Computed values

formula  system  functional  remark  result
bare Ge(100), with buckled dimers (p(2×2))  reaction Si3H8 → Si2H5* + SiH3*, 1.28 nm² cell  r2SCAN+rVV10  -  length of the new Si-Ge bond in the product (shorter of two) 2.38 Å; length of the new Si-Ge bond in the product (longer of two) 2.39 Å
bare Si0.5Ge0.5(100), with buckled dimers (p(2×2))  reaction Si3H8 → SiH(SiH3)2* + H*, 1.22 nm² cell  r2SCAN+rVV10  one random arrangement of the alloy  r(Si–Ge) for the bond formed, product structure 2.39 angstrom; r(H–Si) for the bond formed, product structure 1.49 angstrom